DFT results

compound; space group; theory; remark; formation energy [eV per atom]
Ba3SrPb2O6; No. 164; LDA; doubtful: it includes the strain energy of another functional's geometry; -2.43